DFT results

Q: What does LDA give for FeRbCsH4 (I-4m2, No. 119) (remark: doubtful: it includes the strain energy of another functional's geometry)?
A: The energy relative to the composition-weighted average of Cs2FeH4 and Rb2FeH4 in their I4/mmm forms is 6.107 meV/atom.